Calculated properties

Compound & Symmetry & System & Method & Remark & Electron affinity [eV] & observed \\
\hline
HInO2 & Pmn21 & (100) facet, 10.0 Å slab & PBE0@PBE & - & 4.2 & - \\
CaMg2Sb2 & P-3m1 & (0001) facet, 22.7 Å slab & HSE06@PBE & - & 2.5 & - \\
Mg5ZnO6 & C2/m & (100) facet, 19.0 Å slab & DFT-r2SCAN & - & 1.3 & - \\
antifluorite Na2Te & - & (110) facet, 10.2 Å slab & rSCAN & - & 2.4 & - \\
BaTa2O6 & Pbam & (100) surface, 9.1 Å film & DFT-PBEsol & - & 3.1 & - \\
BaAg2SnS4 & I222 & (010) facet, 7.1 Å slab & DFT-PBEsol & - & 4.0 & - \\
In3Al2GaSe3Te3 & - & 2D sheet & DFT-PBEsol & doubtful & 4.4 & - \\
corundum-type In2O3 & - & (0001) facet, 7.3 Å slab & HSE06@PBE & - & 4.9 & In2O3 (Ia-3): electron affinity 4.5 eV \\
Te2As2S & C2/m & (010) facet, 7.7 Å slab & HSE06@PBE & - & 4.1 & - \\
In6P5As & Cm & (010) surface, 12.5 Å film & DFT-PBE & - & 4.2 & - \\
InGaAl2O6 & P-3m1 & (10-10) facet, 5.5 Å slab & DFT-PBE & - & 4.5 & - \\
cubic Ca2Si & - & (111) facet, 16.6 Å slab & DFT-r2SCAN & - & 2.0 & - \\
ZrTiO4 & Pc & (010) facet, 5.0 Å slab & WC & - & 4.3 & - \\
Mg4PBr5 & P-62m & (10-10) surface, 20.4 Å film & DFT-PBE & - & 3.5 & - \\
CdZnTe2 & I-42d & (110) facet, 6.7 Å slab & DFT-PBEsol & - & 3.7 & - \\
SnS2 & - & Sn_S^0 in a sheet, 36 atoms per supercell & DFT-PBEsol & doubtful & 5.4 & - \\